{"formula": "NaGdGa6", "sg": "P4/mmm", "xc": "PW91", "magnetization M [μB per atom]": 0.88}
{"formula": "orthorhombic MnFe2", "sg": "Fmmm, no. 69", "case": "biaxially strained by -4.5% in the (001) plane", "xc": "r²SCAN", "N(E) within ~0.2 eV of E_F [states/eV per atom]": 0.886, "average v_F [10⁵ m/s]": 3.488, "spin polarization around the Fermi energy [%]": 50.33, "largest local spin magnetic moment μ_spin [Bohr magnetons]": 2.313}